{"formula": "clean Ag(100)", "case": "recoil ejection of Ag from the surface, outward impulse perpendicular to the surface on the uppermost Ag atom with 8 Ag–Ag bonds to the slab, recoil energy 3.781 eV, 0 K cell of area 1.33 nm², single simulation", "xc": "r²SCAN molecular dynamics", "magnetic moment within the Ag's atomic spheres (at 22.18 fs) [μB]": 0.00, "magnetic moment within the Ag's atomic spheres (at 40.82 fs) [μB]": 0.00, "magnetic moment within the Ag's atomic spheres (at 65.33 fs) [μB]": 0.00, "magnetic moment within the Ag's atomic spheres (at 93.27 fs) [μB]": 0.00, "magnetic moment within the Ag's atomic spheres (at 120.41 fs) [μB]": 0.00, "magnetic moment within the Ag's atomic spheres (at 156.38 fs) [μB]": 0.00}